tetragonal TaNi₂Ga (space group P4/mmm, no. 123)
functional: PET-OMat-S (machine-learned potential)
arithmetic mean of the Voigt and Reuss shear moduli: 64.89 GPa
E_Hill: 173.7 GPa
C11: 232.8 GPa
C12: 160.9 GPa
C13: 152.3 GPa
C33: 221.7 GPa